Simulation summary

Formula & Symmetry & Case & Method & Remark & Result \\
\hline
Cu2ZnSiTe2S2 & C2 & - & r2SCAN, static, by perturbation theory & - & largest static d for like polarisations 62.83 pm/V; powder-averaged static d 36.62 pm/V \\
Hf₂CBi & #194 & - & r2SCAN & - & calculated band gap 0.00 eV \\
I-Cu₂MoS₄ & - & - & r2SCAN+rVV10 & - & energy of formation -0.52 eV per atom \\
CdP2 & Pna21 & (111) surface & r2SCAN+rVV10 & may be polar & surface energy 0.81 J/m² \\
CuMnO₂ & #12 & - & Boltzmann equation in the hybrid HSE06 & without scattering by spins & ratio of the best direction's lattice thermal conductivity to the worst's at 300 K by the Boltzmann equation in HSE06 3.43; lattice thermal conductivity in its worst direction at 300 K by the Boltzmann equation in HSE06 9.65 W/(m K); mean lattice thermal conductivity at 300 K by the Boltzmann equation in HSE06 24.74 W/(m K) \\
Zr₃SiO₈ & #121 & (103) surface plane & LDA & - & surface energy 1.72 J/m² \\
Ho₃Pd₂Ga₉ & #71 & - & r2SCAN & - & ratio of the second-greatest to the greatest of the three principal plasma energies 0.87; share of sunlight that a flat surface absorbs 40 %; transmittance of daylight through a film 10 nm thick 14 %; plasmonic quality −ε1/ε2 at 633 nm 0.00; reflectance at 633 nm 63 %; contrast of the reflectance between polarisations at 633 nm 8 points \\
ordered CuGaTe₁.₅Se₀.₅ & #5 & - & r2SCAN & - & net moment 0.00 μB per atom \\